orthorhombic GaAlPSb (Pmm2) (with the lattice vectors of GaAlAsSb) was studied in SevenNet-0 (machine-learned potential), where its lowest optical phonon at the zone centre (negative if imaginary) equals 91.25 cm⁻¹.